the reaction cyclo[CH(O)CH2CH2CHCHCH]* → chd* + O* on Ru(0001), chd: 1,3-cyclohexadiene | optB88-vdW//rev-vdW-DF2 (remark: the same calculation in rev-vdW-DF2 missed its lab check) | reaction barrier measured from the adsorbed reactant 0.59 eV
the reaction H2* → 2 H* on Mo(110) precovered with 6.2 Br per nm², 1.12 nm² cell | r²SCAN+rVV10//rev-vdW-DF2 (remark: the same calculation in rev-vdW-DF2 missed its lab check on clean surfaces' barriers) | reaction barrier measured from the adsorbed reactant 0.05 eV | transition-state energy relative to the separately adsorbed products 1.16 eV | transition-state energy relative to the gas-phase reactant -0.36 eV | TS energy shift, covered minus clean surface, gas-referenced 0.09 eV